Calculated properties

Formula	Space group	System	Theory	Result
AgInSeS	No. 24	-	GW (G0W0@r2SCAN)	calculated smallest direct band-gap energy E_g,dir 1.44 eV; calculated electronic band gap E_g with SOC included 1.42 eV; calculated minimum direct band gap with spin-orbit coupling 1.42 eV
Rb₆Co₃Cl₁₄	No. 1	-	r2SCAN+U+rVV10	electron density-of-states effective mass 8.4 m₀; N_c at 300 K 6.2e+20 cm^-3; energy separation to the next conduction band of the same spin 0.36 eV; exchange splitting between the conduction band minima of the two spin channels 3.43 eV; effective mass of a hole (m*_h) 17 m₀; m*_DOS,h 9.1 m₀
Y₂Pd₃Au₂	No. 12	197Au Mössbauer spectrum	DFT-r2SCAN	Au quadrupole splitting -1.07 mm/s; EFG V_zz (Au) -9.75 ×10²¹ V/m²; EFG asymmetry (Au) 0.48
ScCo₂As₂	No. 129	-	r2SCAN + SOC	anisotropy constant K -0.21 MJ/m³; MCA energy -0.095 meV per magnetic atom